- C2 Ni5 Pd1 (space group C2): BEEF-vdW (remark: doubtful: it includes the strain energy of another functional's geometry) excess enthalpy over a mechanical mixture of R-3c Ni3C and R-3c Pd3C 29.64 meV/atom